DFT results

Within PBEsol, Pb5S4Se in I4/m is found to have a formation energy per atom of -0.5 eV atom⁻¹.
LaTeSe2O in P4/nmm was studied in SevenNet-0 (machine-learned potential), where its formation energy per atom equals -1.6 eV atom⁻¹.
TiPd8 in I4/mmm was studied in r²SCAN, where its formation energy per atom equals -0.4 eV atom⁻¹.
Cu7Al3 in C2/m was studied in rMS-RPBEl (remark: doubtful: it includes the strain energy of another functional's geometry), where its formation energy per atom equals -0.2 eV atom⁻¹.